Calculated properties

According to DFT-r2SCAN, LuAl26B54 [P6/mmm, hexagonal] has a volumetric mass density of 3.50 g/cc, a formation energy ΔEcp relative to the most competing phases of 35 meV atom⁻¹, a crystal binding energy relative to isolated atoms of 5.40 eV per atom and a D(EF) of 0.12 per eV per atom. According to DFT-r2SCAN, Sr3LaAlNb4SiO14 [P21, monoclinic] has a volumetric mass density of 5.42 g/cc, a formation energy ΔEcp relative to the most competing phases of 29 meV atom⁻¹ and a crystal binding energy relative to isolated atoms of 6.56 eV per atom.